{"compound": "In6ReSe7", "space_group": "R3, #146", "system": "near pair", "method": "r²SCAN+rVV10", "a [Å]": 10.64, "length of lattice vector c [Å]": 24.82, "shortest Re–Re distance [Å]": 2.280}
{"compound": "CrSb3Se8", "space_group": "R-3m", "method": "r²SCAN+rVV10", "DOS near E_F (about ±0.4 eV) [states/eV per atom]": 0.291, "spin polarization around the Fermi energy [%]": -2.12, "maximum local spin moment [μB]": 2.893}
{"compound": "Ti4Co (100) surface", "space_group": "I4/m, #87", "system": "3.5 Å thick", "method": "MACE-MPA-0 (machine-learned potential)", "surface energy per unit area [J/m²]": 2.01}
{"compound": "Zr2TaRh", "space_group": "P4/mmm", "system": "neutral Rh-on-Zr antisite, 32-atom cell, from the pure elements", "method": "MACE-MPA-0 (machine-learned potential)", "defect formation energy [eV]": -0.26}